Simulation summary

| Crystal | Symmetry | System | Theory | Remark | Result | observed |
|---|---|---|---|---|---|---|
| In<sub>2</sub>Al<sub>3</sub>NP<sub>4</sub> | Cm | under biaxial strain of -1% in the (010) plane | MACE-MPA-0 (machine-learned potential) | - | volume 20 Å³ per atom | - |
| ScAlN2 | P-3m1 | - | PBEsol | - | volume 10 Å³ per atom | - |
| Fe<sub>3</sub>CoPt<sub>3</sub>Ni<sub>5</sub> | Pmmm | - | PBEsol | - | lattice constant a 3.635 Å; lattice constant b 3.654 Å; lattice constant c 10.79 Å; density 12.80 g/cm³; mean distance to the nearest neighbour 2.512 Å | - |
| TiSi3Ge4 | P-43m | - | PBE | - | mean electron mass 0.45 electron masses | - |
| Zr<sub>2</sub>GeSiO<sub>8</sub> | I-4 | - | PBE0@PBE | - | calculated smallest direct gap 7.125 eV | - |
| brookite TiO<sub>2</sub> | - | +3.6% [010]/[001] shear strain | SevenNet-l3i5+D3(BJ) (machine-learned potential) | - | energy relative to the unstrained cell 3.061 meV/atom; shear stress 2.516 GPa | - |
| half-Heusler NiMnSb | - | - | LDA | - | calculated band gap 0.0 eV | band gap 0 eV (C1_b half-Heusler, metallic, no gap) |
| As<sub>2</sub>Te<sub>3</sub> | C2/m | under uniaxial strain of +1.6% in the [100] direction | PET-OMat-S+D3(BJ) (machine-learned potential) | - | energy relative to the unstrained cell 0.931 meV/atom; uniaxial stress, positive in tension 0.660 GPa | - |
| Ga3AlAs4 | P3m1 | - | MACE-MPA-0 (machine-learned potential) | - | volume 24 Å³ per atom | - |
| IrFe | R-3m | - | r2SCAN | - | net moment 0.0 μB per atom | - |
| cubic CsSnI<sub>3</sub> | - | - | PBEsol0 | - | calculated band gap 1.3 eV | - |
| SnSi6C7 | R3m | at 4 GPa | PBEsol | - | hole mass (harmonic mean over directions) 0.572 m_e | - |
| InGaNAs | R3m | - | PBE | - | lattice constant a 3.812 Å; lattice constant c 18.77 Å; density 5.767 g/cm³; mean distance to the nearest neighbour 2.158 Å; shortest distance from N to its first shell of neighbours 1.963 Å; longest distance from N to its first shell of neighbours 1.963 Å | - |
| Ag<sub>2</sub>PdO<sub>2</sub> | Immm | under 4 GPa | PET-OMat-S (machine-learned potential) | without LO-TO splitting | top optical phonon 470 cm⁻¹ | - |
| MgS | P6<sub>3</sub>mc | under biaxial strain of +2% in the (0001) plane | B3LYP | - | calculated band gap 4.7 eV | - |
| Sr<sub>2</sub>SnTiO<sub>6</sub> | P4/mmm | initial space group P4mm | LDA | doubtful: it includes the strain energy of another functional's geometry | energy relative to the P4/mmm structure -0.03 meV/atom | - |
| PbFeO<sub>2</sub> | P4/mmm | - | PBE | - | net moment 1.0 μB per atom | - |
| LaNiAl | P-62m | cell parameters taken from LaNiZn | PBE | - | density of states within about 0.2 eV of the Fermi level 0.842 states/eV per atom | - |
| Ta<sub>2</sub>Mo<sub>3</sub>CN<sub>4</sub> | P3m1 | - | PET-OMat-S (machine-learned potential) | - | shear modulus (Hill average) 185.6 GPa; Young's modulus (Hill average) 471.6 GPa; elastic constant C11 585.4 GPa; elastic constant C12 205.4 GPa; elastic constant C13 202.0 GPa; elastic constant C33 697.7 GPa | - |
| CuO | P6<sub>3</sub>/mmc | under 0.5 GPa | LDA | doubtful: it relaxed to a cell whose proportions differ from the given one's by over 8% | density of states within about 0.4 eV of the Fermi level 0.947 states/eV per atom | - |
| GaN | P6<sub>3</sub>/mmc | - | rev-vdW-DF2 | doubtful | lattice constant c 7.120 Å | - |
| RbBr | Pm-3m | +2% biaxial strain in the (001) plane, other dimensions held | LDA | - | calculated band gap 3.9 eV | unstrained RbBr (rocksalt, Fm-3m): band gap 7.4 eV |
| HfAgSi2 | P4/nmm | - | PBEsol | - | density 8.758 g/cm³; mean distance to the nearest neighbour 2.680 Å; lattice constant a 3.758 Å; lattice constant c 9.197 Å; mean distance from the Hf site to its 8 nearest neighbours 2.759 Å | - |
| In<sub>3</sub>GaNSb<sub>3</sub> | Pmm2 | - | r²SCAN+rVV10 | - | density of states within about 0.2 eV of the Fermi level 0.172 states/eV per atom | - |